Calculated properties

When Sc-doped m-HfO<sub>2</sub> (P21/c), 6.25 cat% Sc, with 1.56% compensating O vacancies (cell and ions relaxed to zero stress, single Hf<sub>30</sub>Sc<sub>2</sub>O<sub>63</sub> SQS cell) is calculated with LDA (remark: not checked against measurements), the ΔE relative to the polar Pca2_1 phase is -49.7 meV per formula unit.

We ran LDA on tetragonal P42/nmc HfO<sub>2</sub> with Ti substituting 18.8% of the cations (cell and ions relaxed to zero stress, single Hf<sub>26</sub>Ti<sub>6</sub>O<sub>64</sub> SQS cell) (remark: the same calculation in r2SCAN+rVV10 missed its lab check; the tetragonal cell is distorted, and is tetragonal only on average) and found that its ΔE relative to the polar Pca2_1 phase is 35.3 meV per formula unit.

When Pbcn-phase HfO<sub>2</sub> with Cd substituting 6.25% of the cations, compensated by O vacancies at 3.12% of O sites (cell and ions relaxed to zero stress, single Hf<sub>30</sub>Cd<sub>2</sub>O<sub>62</sub> SQS cell) is calculated with PBEsol (remark: not checked against measurements), the ΔE relative to the polar Pca2_1 phase is 106.1 meV per formula unit.

When monoclinic (P21/c) HfO2 with Ti on 25% of the cation sites (stress-free, one quasi-random Hf24Ti8O64 cell) is calculated with r2SCAN+rVV10 (remark: not checked against measurements), the ΔE relative to the polar Pca2_1 phase is -65.0 meV per formula unit.

We ran HSE06 on r2SCAN+rVV10 geometries on the tetragonal P42/nmc phase of HfO<sub>2</sub> with La (6.25% of cation sites) and Sc (6.25% of cation sites), charge-balanced by vacancies on 3.12% of the O sublattice (cell and ions relaxed to zero stress, single Hf<sub>28</sub>La<sub>2</sub>Sc<sub>2</sub>O<sub>62</sub> SQS cell) (remark: the same calculation in r2SCAN+rVV10 missed its lab check; the tetragonal cell is distorted, and is tetragonal only on average) and found that its ΔE relative to the polar Pca2_1 phase is -12.1 meV per formula unit.

We ran HSE06 on r2SCAN+rVV10 geometries on gadolinium and germanium co-doped monoclinic ZrO<sub>2</sub> (P21/c) on 6.25% and 3.12% of cation sites respectively, with 1.56% of O sites vacant for charge compensation (cell and ions relaxed to zero stress, single Zr<sub>29</sub>Gd<sub>2</sub>GeO<sub>63</sub> SQS cell) (remark: not checked against measurements) and found that its ΔE relative to the polar Pca2_1 phase is -48.6 meV per formula unit.

When Ca-doped tetragonal (P42/nmc) ZrO<sub>2</sub> with Ca on 9.38% of cation sites and compensating vacancies on 4.69% of O sites (cell and ions relaxed to zero stress, single Zr<sub>29</sub>Ca<sub>3</sub>O<sub>61</sub> SQS cell) is calculated with r2SCAN+rVV10 (remark: this method missed its lab check; the polar phase is strongly distorted), the ΔE relative to the polar Pca2_1 phase is -55.8 meV per formula unit.

We ran HSE06 on r2SCAN+rVV10 geometries on non-polar orthorhombic ZrO<sub>2</sub> (space group Pbcn) co-doped with 12.5 cat.% Sc and 12.5 cat.% Nb (cell and ions relaxed to zero stress, single Zr<sub>24</sub>Sc<sub>4</sub>Nb<sub>4</sub>O<sub>64</sub> SQS cell) (remark: not checked against measurements) and found that its ΔE relative to the polar Pca2_1 phase is 4.3 meV per formula unit.

We ran r2SCAN+rVV10 on Mg-doped m-HfO<sub>2</sub> (P21/c), 3.12 cat% Mg, with 1.56% compensating O vacancies (cell and ions relaxed to zero stress, single Hf<sub>31</sub>MgO<sub>63</sub> SQS cell) (remark: not checked against measurements) and found that its ΔE relative to the polar Pca2_1 phase is -45.4 meV per formula unit.

When Sc-doped tetragonal (P42/nmc) ZrO<sub>2</sub> with Sc on 6.25% of cation sites and compensating vacancies on 1.56% of O sites (cell and ions relaxed to zero stress, single Zr<sub>30</sub>Sc<sub>2</sub>O<sub>63</sub> SQS cell) is calculated with PBEsol (remark: the same calculation in r2SCAN+rVV10 missed its lab check), the ΔE relative to the polar Pca2_1 phase is 10.0 meV per formula unit.

When yttrium and titanium co-doped monoclinic Hf<sub>0.5</sub>Zr<sub>0.5</sub>O<sub>2</sub> (P21/c) on 6.25% and 3.12% of cation sites respectively, with 1.56% of O sites vacant for charge compensation (cell and ions relaxed to zero stress, single Zr<sub>15</sub>Hf<sub>14</sub>Y<sub>2</sub>TiO<sub>63</sub> SQS cell) is calculated with r2SCAN (remark: not checked against measurements), the ΔE relative to the polar Pca2_1 phase is -50.3 meV per formula unit.

We ran r2SCAN on tetragonal (P42/nmc) ZrO2 with Lu on 3.12% of the cation sites and Nb on 3.12% of the cation sites (stress-free, one quasi-random Zr30LuNbO64 cell) (remark: the same calculation in r2SCAN+rVV10 missed its lab check) and found that its ΔE relative to the polar Pca2_1 phase is 25.8 meV per formula unit.

We ran HSE06 on r2SCAN+rVV10 geometries on Cd:ZrO<sub>2</sub> in the antipolar Pbca phase, 6.25 cation% Cd, with compensating V_O on 3.12% of O sites (cell and ions relaxed to zero stress, single Zr<sub>30</sub>Cd<sub>2</sub>O<sub>62</sub> SQS cell) (remark: not checked against measurements) and found that its ΔE relative to the polar Pca2_1 phase is -10.5 meV per formula unit.

We ran PBEsol on monoclinic (P21/c) HfO2 with Si on 3.12% of the cation sites and uncompensated vacancies on 3.12% of the O sites (stress-free, one quasi-random Hf31SiO62 cell) (remark: not checked against measurements) and found that its ΔE relative to the polar Pca2_1 phase is -74.0 meV per formula unit.

We ran r2SCAN on Yb-doped m-Hf<sub>0.5</sub>Zr<sub>0.5</sub>O<sub>2</sub> (P21/c), 12.5 cat% Yb, with 3.12% compensating O vacancies (cell and ions relaxed to zero stress, single Hf<sub>14</sub>Zr<sub>14</sub>Yb<sub>4</sub>O<sub>62</sub> SQS cell) (remark: not checked against measurements) and found that its ΔE relative to the polar Pca2_1 phase is -34.3 meV per formula unit.

When O-deficient monoclinic HfO<sub>2</sub> (P21/c) with 6.25% of O sites vacant and uncompensated (fully relaxed Hf<sub>32</sub>O<sub>60</sub> supercell) is calculated with LDA (remark: not checked against measurements), the ΔE relative to the polar Pca2_1 phase is -38.9 meV per formula unit.

We ran r2SCAN on tetragonal P42/nmc HfO<sub>2</sub> with Si substituting 3.12% of the cations (cell and ions relaxed to zero stress, single Hf<sub>31</sub>SiO<sub>64</sub> SQS cell) (remark: the same calculation in r2SCAN+rVV10 missed its lab check; the tetragonal cell has distorted in this method) and found that its ΔE relative to the polar Pca2_1 phase is 21.2 meV per formula unit.

We ran PBEsol on Fe:HfO<sub>2</sub> in the antipolar Pbca phase, 18.8 cation% Fe, with compensating V_O on 4.69% of O sites (cell and ions relaxed to zero stress, single Hf<sub>26</sub>Fe<sub>6</sub>O<sub>61</sub> SQS cell) (remark: not checked against measurements) and found that its ΔE relative to the polar Pca2_1 phase is -9.3 meV per formula unit.

We ran r2SCAN on Ni:Hf<sub>0.5</sub>Zr<sub>0.5</sub>O<sub>2</sub> in the antipolar Pbca phase, 9.38 cation% Ni, with compensating V_O on 4.69% of O sites (cell and ions relaxed to zero stress, single Zr<sub>15</sub>Hf<sub>14</sub>Ni<sub>3</sub>O<sub>61</sub> SQS cell) (remark: not checked against measurements; an electronic state is unsure) and found that its ΔE relative to the polar Pca2_1 phase is -12.7 meV per formula unit.

When Cd-doped tetragonal (P42/nmc) HfO<sub>2</sub> with Cd on 9.38% of cation sites and compensating vacancies on 4.69% of O sites (cell and ions relaxed to zero stress, single Hf<sub>29</sub>Cd<sub>3</sub>O<sub>61</sub> SQS cell) is calculated with r2SCAN (remark: the same calculation in r2SCAN+rVV10 missed its lab check; the tetragonal cell is distorted, and is tetragonal only on average), the ΔE relative to the polar Pca2_1 phase is -9.5 meV per formula unit.

When antipolar orthorhombic (Pbca) HfO2 with Zn on 9.38% of the cation sites and compensating vacancies on 4.69% of the O sites (stress-free, one quasi-random Hf29Zn3O61 cell) is calculated with PBEsol (remark: not checked against measurements), the ΔE relative to the polar Pca2_1 phase is -10.1 meV per formula unit.

When Zn-doped m-Hf<sub>0.5</sub>Zr<sub>0.5</sub>O<sub>2</sub> (P21/c), 6.25 cat% Zn, with 3.12% compensating O vacancies (cell and ions relaxed to zero stress, single Hf<sub>15</sub>Zr<sub>15</sub>Zn<sub>2</sub>O<sub>62</sub> SQS cell) is calculated with PBEsol (remark: not checked against measurements), the ΔE relative to the polar Pca2_1 phase is -51.5 meV per formula unit.

We ran r2SCAN+rVV10 on Sn-doped monoclinic ZrO<sub>2</sub> (P21/c) with 12.5% of cation sites substituted (cell and ions relaxed to zero stress, single Zr<sub>28</sub>Sn<sub>4</sub>O<sub>64</sub> SQS cell) (remark: not checked against measurements) and found that its ΔE relative to the polar Pca2_1 phase is -24.3 meV per formula unit.

We ran HSE06 on r2SCAN+rVV10 geometries on non-polar orthorhombic (Pbcn) HfO2 with Y on 6.25% of the cation sites and compensating vacancies on 1.56% of the O sites, with the dopants filling adjacent cation planes in turn, normal to the polar phase's b axis (fully relaxed Hf<sub>30</sub>Y<sub>2</sub>O<sub>63</sub> supercell) (remark: not checked against measurements) and found that its ΔE relative to the polar Pca2_1 phase is 22.4 meV per formula unit.

When (Ca, Ta) co-doped monoclinic ZrO<sub>2</sub> (P21/c) with 3.12% Ca and 6.25% Ta on the cation sites (cell and ions relaxed to zero stress, single Zr<sub>29</sub>Ta<sub>2</sub>CaO<sub>64</sub> SQS cell) is calculated with PBEsol (remark: not checked against measurements), the ΔE relative to the polar Pca2_1 phase is -50.1 meV per formula unit.

When Mg-doped m-Hf<sub>0.5</sub>Zr<sub>0.5</sub>O<sub>2</sub> (P21/c), 6.25 cat% Mg, with 3.12% compensating O vacancies (cell and ions relaxed to zero stress, single Hf<sub>15</sub>Zr<sub>15</sub>Mg<sub>2</sub>O<sub>62</sub> SQS cell) is calculated with PBEsol (remark: not checked against measurements), the ΔE relative to the polar Pca2_1 phase is -54.8 meV per formula unit.

We ran HSE06 on r2SCAN+rVV10 geometries on tetragonal (P42/nmc) ZrO2 with La on 12.5% of the cation sites and compensating vacancies on 3.12% of the O sites, with the dopants clustered on neighbouring sites (fully relaxed Zr<sub>28</sub>La<sub>4</sub>O<sub>62</sub> supercell) (remark: the same calculation in r2SCAN+rVV10 missed its lab check; the polar phase is strongly distorted; the tetragonal cell is distorted, and is tetragonal only on average) and found that its ΔE relative to the polar Pca2_1 phase is -31.8 meV per formula unit.

We ran HSE06 on r2SCAN+rVV10 geometries on tetragonal (P42/nmc) Hf0.5Zr0.5O2 with Te on 6.25% of the cation sites (stress-free, one quasi-random Hf15Zr15Te2O64 cell) (remark: the same calculation in r2SCAN+rVV10 missed its lab check) and found that its ΔE relative to the polar Pca2_1 phase is 66.7 meV per formula unit.

We ran r2SCAN+rVV10 on the tetragonal P42/nmc phase of HfO<sub>2</sub> with Gd (6.25% of cation sites) and Si (3.12% of cation sites), charge-balanced by vacancies on 1.56% of the O sublattice (cell and ions relaxed to zero stress, single Hf<sub>29</sub>Gd<sub>2</sub>SiO<sub>63</sub> SQS cell) (remark: this method missed its lab check; the tetragonal cell is distorted, and is tetragonal only on average) and found that its ΔE relative to the polar Pca2_1 phase is -10.0 meV per formula unit.

We ran LDA on non-polar orthorhombic (Pbcn) HfO2 with Nb on 12.5% of the cation sites and N on 6.25% of the anion sites (stress-free, one quasi-random Hf28Nb4O60N4 cell) (remark: not checked against measurements) and found that its ΔE relative to the polar Pca2_1 phase is 119.1 meV per formula unit.

We ran LDA on tetragonal (P42/nmc) ZrO2 with Y on 12.5% of the cation sites and compensating vacancies on 3.12% of the O sites, with the dopants clustered on neighbouring sites (fully relaxed Zr<sub>28</sub>Y<sub>4</sub>O<sub>62</sub> supercell) (remark: the same calculation in r2SCAN+rVV10 missed its lab check; the polar phase is strongly distorted) and found that its ΔE relative to the polar Pca2_1 phase is -47.7 meV per formula unit.

We ran LDA on Ga-doped m-Hf<sub>0.5</sub>Zr<sub>0.5</sub>O<sub>2</sub> (P21/c), 6.25 cat% Ga, with 1.56% compensating O vacancies (cell and ions relaxed to zero stress, single Hf<sub>15</sub>Zr<sub>15</sub>Ga<sub>2</sub>O<sub>63</sub> SQS cell) (remark: not checked against measurements) and found that its ΔE relative to the polar Pca2_1 phase is -37.3 meV per formula unit.